First-principles data

TaWS₄ [Pmma], free-standing 2D crystal, 2 layers by r²SCAN+SOC => density of states within about 0.2 eV of the Fermi level 0.382 states/eV per atom
AuIn2 [P4/nmm], (100) surface, 5.3 Å film by PBEsol => density of states within about 0.2 eV of the Fermi level 0.402 states/eV per atom
L10 AuCu, (1 1 0) face, 12.1 Å film by PBEsol (remark: doubtful) => density of states within about 0.2 eV of the Fermi level 0.257 states/eV per atom
NbSnS4 [C2/m], sheet, 1 layer by PBE+D3(BJ) => density of states within about 0.2 eV of the Fermi level 0.463 states/eV per atom
SnGe [Fmmm] by optB86b-vdW => density of states within about 0.2 eV of the Fermi level 0.381 states/eV per atom, mean Fermi velocity 9.027 10⁵ m/s
Pt₂InAs [Pmn2₁], (1 0 0) face, 7.4 Å film by revPBE => density of states within about 0.2 eV of the Fermi level 0.379 states/eV per atom
LuNi₂B₂C [I4/mmm], (1 0 0) face, 6.9 Å film by AM05 => density of states within about 0.2 eV of the Fermi level 0.500 states/eV per atom
Co₂Al [P3̄m1] by r2SCAN => density of states within about 0.2 eV of the Fermi level 0.550 states/eV per atom, spin polarisation near the Fermi level -36.78 %, largest spin moment on one atom 2.180 μB
TiTaGe₂ [Amm2] by LDA => density of states within about 0.2 eV of the Fermi level 0.475 states/eV per atom, mean Fermi velocity 5.685 10⁵ m/s, shear modulus (Hill average) 48.12 GPa, Young's modulus (Hill average) 131.6 GPa, Poisson's ratio (Hill average) 0.367, longitudinal speed of sound in a polycrystal 4.823 km/s
HfTi₃N₂ [Amm2], (0 1 0) face, 3.5 Å film by PBEsol => density of states within about 0.2 eV of the Fermi level 0.810 states/eV per atom
NbC, (001) slab, about 9 Å thick, with Cr for the outermost Nb by PBEsol => density of states within about 0.2 eV of the Fermi level 0.602 states/eV per atom, spin polarisation near the Fermi level 45.00 %, largest spin moment on one atom 1.853 μB
MnSnH3 [Cmcm] by PBE+D3(BJ) => density of states within about 0.2 eV of the Fermi level 0.277 states/eV per atom
LaCu₂In, (110) slab, about 7 Å thick, with Au for the outermost In by r2SCAN => density of states within about 0.2 eV of the Fermi level 0.583 states/eV per atom
CoPt2Ni3, (100) film, about 13 Å thick (on the ordered crystal's own axes), with Pd for the outermost Pt by PBE => density of states within about 0.2 eV of the Fermi level 1.389 states/eV per atom, spin polarisation near the Fermi level -73.80 %, largest spin moment on one atom 2.031 μB
rock-salt ZrN [Fm-3m], (001) surface, 4.6 Å film by LDA => density of states within about 0.2 eV of the Fermi level 0.453 states/eV per atom
LiAg, (110) slab, about 11 Å thick by r2SCAN => density of states within about 0.2 eV of the Fermi level 0.293 states/eV per atom